formula; symmetry; system; method; ΔE_f [eV]
hexagonal Ba2NiSi3; P-62m; neutral nickel monovacancy (V_Ni), Wyckoff 1a, (x, y, z) = (0, 0, 0), Ni-rich chemical potentials; DFT (r2SCAN); 1.66